DFT results

| crystal | space group | system | theory | result |
|---|---|---|---|---|
| WSiC₂ | P3m1, No. 156 | under biaxial strain of -0.5% in the (0001) plane | PET-OMat-S (machine-learned potential) | atomic volume 12 Å³ per atom |
| Sr₃HfZr₂O₉ | P4/mmm, No. 123 | - | HSE06@PBE | calculated direct band gap 5.640 eV |
| Al₄Sb₃N | P4̄3m, No. 215 | lattice fixed to that of Ga₄Sb₃N | DFT-PBEsol | density of states N(E) averaged over approximately E_F ± 0.2 eV 0.390 states/eV per atom |
| ScYAlN₃ | I4mm, No. 107 | - | GW (G0W0@PBEsol) | calculated direct band gap 1.329 eV |
| Zn₃SSeTe | Imm2, No. 44 | - | DFT-PBE | atomic volume 25 Å³ per atom |
| Hf₃CN₂ | C2/m, No. 12 | under biaxial strain of -2% in the (001) plane | DFT-PBEsol | atomic volume 11 Å³ per atom |
| BaTiSe3 | Amm2 | - | DFT-PBE | ΔE_f -1.4 eV atom⁻¹ |
| Pb₃ZrTi₂O₉ | Pm, No. 6 | under biaxial strain of +1.6% in the (010) plane | SevenNet-l3i5+D3(BJ) (machine-learned potential) | energy relative to the unstrained structure 3.375 meV/atom; mean biaxial stress (tension positive) 2.384 GPa |